Calculated properties

r2SCAN+rVV10 and r2SCAN gives MgBeTe2 [P-4m2] (remark: signs depend on the cell's orientation) a d15 coefficient of -2.9 pC/N and a d31 coefficient of 0.8 pC/N.

r2SCAN+rVV10 and r2SCAN gives ZnIn2S4 [R3m, No. 160] (remark: signs depend on the cell's orientation) a d15 coefficient of 4.5 pC/N, a d22 coefficient of -1.1 pC/N, a d31 coefficient of -1.1 pC/N and a d33 coefficient of 17.7 pC/N.

r2SCAN+rVV10 and r2SCAN predicts that Ag2In2Te3S [C2, No. 5] (remark: signs depend on the cell's orientation) has a d14 coefficient of -0.5 pC/N, a d16 coefficient of -5.7 pC/N, a d21 coefficient of -2.6 pC/N, a d22 coefficient of -2.3 pC/N, a d23 coefficient of 7.1 pC/N and a d25 coefficient of 3.4 pC/N.

r²SCAN gives Ca7H12Cl2 [P-6, No. 174] (remark: signs depend on the cell's orientation) a d11 coefficient of 2.0 pC/N and a d22 coefficient of 1.4 pC/N.

r²SCAN gives Na2Zn2Si2O7 [Ama2, No. 40] (remark: signs depend on the cell's orientation) a d15 coefficient of -0.3 pC/N, a d24 coefficient of 13.1 pC/N, a d31 coefficient of 1.0 pC/N, a d32 coefficient of 3.2 pC/N and a d33 coefficient of -4.6 pC/N.

r²SCAN predicts that K2TiF6 [P63mc, No. 186] (remark: signs depend on the cell's orientation) has a d15 coefficient of 2.7 pC/N, a d31 coefficient of 0.8 pC/N and a d33 coefficient of 5.3 pC/N.

r²SCAN gives Cu2SiSe2S [Cmc21, No. 36] (remark: signs depend on the cell's orientation) a d15 coefficient of -0.6 pC/N, a d24 coefficient of 3.5 pC/N, a d31 coefficient of 0.9 pC/N, a d32 coefficient of -0.9 pC/N and a d33 coefficient of -2.0 pC/N.

r²SCAN predicts that LaTeF [P-6m2, No. 187] (remark: signs depend on the cell's orientation) has a d22 coefficient of -4.0 pC/N.

r2SCAN+rVV10 and r2SCAN predicts that MgZnTe2 [Pmn21] (remark: signs depend on the cell's orientation) has a d15 coefficient of 3.8 pC/N, a d24 coefficient of 4.0 pC/N, a d31 coefficient of 0.9 pC/N, a d32 coefficient of 1.7 pC/N and a d33 coefficient of -2.4 pC/N.

r2SCAN+U and HSE06 gives Fe2ScSnO6 [P1] (remark: signs depend on the cell's orientation) a d21 coefficient of -0.8 pC/N, a d22 coefficient of 1.2 pC/N, a d23 coefficient of -0.3 pC/N, a d24 coefficient of -5.0 pC/N, a d25 coefficient of 0.6 pC/N and a d26 coefficient of -1.4 pC/N.

r2SCAN+rVV10 and r2SCAN gives ordered Mg0.2Cd0.8S [I-4, No. 82] (remark: signs depend on the cell's orientation) a d14 coefficient of 10.8 pC/N, a d15 coefficient of 7.9 pC/N, a d31 coefficient of 4.0 pC/N and a d36 coefficient of 10.8 pC/N.

r²SCAN predicts that BaGa12O19 [P63mc, No. 186] (remark: signs depend on the cell's orientation) has a d15 coefficient of -0.6 pC/N, a d31 coefficient of -0.7 pC/N and a d33 coefficient of 3.9 pC/N.